Simulation summary

W in place of Ti at the interface of TiN(001) on Si(001), 1.35×10¹⁴ per cm² by hybrid DFT (HSE06) (remark: a coarse k-mesh; this method puts another site lower; an idealized interface; the same calculation in r2SCAN failed its lab check) -> electron Schottky barrier height shift, doped minus undoped -0.03 eV
AlN(0001) contacted by IrSn$_{2}$ by r²SCAN with HSE06 band edges (remark: this method failed its lab check) -> Schottky barrier to the conduction band 2.53 eV, Schottky barrier to the valence band 3.08 eV